Computed values

Q: What does HSE06 ΔSCF on r²SCAN+rVV10 geometries give for a surface In atom (bonded to 3 P, and to O of the adsorbate; 2.6 Å below the adsorbate-free surface's top heavy atom) beside reacted RuO4 (split into O3Ru (on In and P) and O (on In and P)) on bare (110) face of InP (θ = 0.68 nm⁻²) (remark: its lab check passed, but had no case like this; other products may be lower)?
A: The ΔBE(In 3d5/2) vs. the substrate peak is 0.25 eV.

Task: estimate the r²SCAN ΔSCF on r²SCAN+rVV10 geometries result for an In atom (in C2H6In; bonded to 2 C, and to 2 O of the surface) of the adsorbed product of the step O-H* + InMe3 → O-InMe2* + CH4 on hydroxylated wurtzite ZnO(10-10) (OH_t 3.0 nm⁻², OH_br 3.0 nm⁻², H2O 3.0 nm⁻²) (θ = 0.75 nm⁻²) (remark: not checked against measurements; the product may have lower forms).
Answer: XPS chemical shift of In 3d5/2 referenced to In bound to 3 C in gaseous In(CH3)3 -1.09 eV, initial-state contribution to the In 3d5/2 core-level shift relative to In bonded to 3 C in gaseous InMe3 -0.11 eV and In 3d5/2 final-state shift ΔEfs, referenced to In bonded to 3 C in the free TMIn molecule -0.98 eV

Task: estimate the PBEsol ΔSCF on r²SCAN+rVV10 geometries result for an In atom (bonded to 3 Cl, and to Ru of the surface) of intact adsorbed InCl3 on Ru(0001), with a full layer of H in fcc hollows (coverage 0.99 per nm²) (remark: not checked against measurements).
Answer: XPS chemical shift of In 3d5/2 vs. In bonded to 3 Cl in InCl3(g) (adsorbate-free surface work function added) -4.10 eV

Task: estimate the PBEsol ΔSCF on r²SCAN+rVV10 geometries result for an In atom (bonded to 3 N, and to O of the surface) of intact adsorbed In(NMe2)3 on amorphous InGaZnO4 bearing 6.9 OH groups per square nanometer (θ = 0.86 nm⁻²) (remark: not checked against measurements; one small patch, and a learned potential made the glass; the surface is metastable, as it has a lower form).
Answer: core-level In 3d5/2 binding-energy shift (relative to In bonded to 3 N in gaseous In(NMe2)3) -0.09 eV

Task: estimate the HSE06 ΔSCF on r²SCAN+rVV10 geometries result for a surface In atom (bonded to 5 O, and to O of the adsorbate; 1.2 Å below the adsorbate-free surface's top heavy atom; In-O 2.09 to 2.48 Å, In-adsorbate O 2.12 Å) beside intact adsorbed HCOOH on OH-terminated bixbyite In2O3(111) with a bridging OH density of 3.4 nm⁻² (θ = 0.56 nm⁻²) (remark: at best metastable, as a reacted form is lower).
Answer: ΔBE(In 3d5/2) vs. the substrate peak 0.53 eV

Q: What does PBEsol ΔSCF on r²SCAN+rVV10 geometries give for an In atom (in C2H6In; bonded to 2 C, and to 2 O of the surface) of the adsorbed product of the step O-H* + InMe3 → O-InMe2* + CH4 on GaAs(110), with one OH on each top Ga and one H on each top As (coverage 0.74 per nm²) (remark: not checked against measurements; the surface is metastable, as it has a lower form; the product may have lower forms)?
A: The XPS chemical shift of In 3d5/2 referenced to In bound to 3 C in gaseous In(CH3)3 is -1.70 eV.